We ran r²SCAN on Cd2Pb3S5 in C2/m and found that its hole mass (harmonic mean over directions) is 0.289 m_e.
We ran PET-OMat-S (machine-learned potential) on ordered Ta0.5Nb1.5PtSi2 in Cm and found that its lowest optical phonon at the zone centre (negative if imaginary) is 26.82 cm⁻¹.
We ran r²SCAN on Ta8Co in I4/mmm (-1% biaxial strain in the (001) plane) and found that its density of states within about 0.2 eV of the Fermi level is 0.812 states/eV per atom, its energy relative to the unstrained cell is 3.057 meV/atom and its mean in-plane stress, positive in tension is -3.023 GPa.
We ran r²SCAN on In3AlAs2Sb2 in Pmm2 and found that its calculated smallest direct gap is 0.250 eV.
When MAX-phase GaTa2C ((0001) in-plane biaxial strain of +2%) is calculated with MS2, the density of states within about 0.2 eV of the Fermi level is 0.408 states/eV per atom.
When PtPdLa2Ge2N2 in P-4m2 (-0.8% [110] uniaxial strain) is calculated with r²SCAN, the mean transverse strain is 0.249 %.
We ran GGA-PBEsol on MgIrRuNiC in Pmmm and found that its volume is 12.3 Å³/atom.
When ordered In0.5Al1.5NAs in Cm (pressure: 1.5 GPa) is calculated with r²SCAN, the volume is 16.7 Å³/atom.